Computed values

With MS-B86bl, we obtain for a slab model of the (111) surface of Yb-In compound YbIn3 (thickness ≈ 8 Å, Pb substituted for the outermost In) (remark: doubtful) an average DOS within approximately ±0.2 eV of the Fermi level of 0.167 states/eV per atom.

With r2SCAN, we obtain for a (10-10)-oriented surface of CrGe (chromium germanide) [P6/mmm, no. 191] (thickness t = 18.6 Å) an average DOS within approximately ±0.2 eV of the Fermi level of 0.732 states/eV per atom.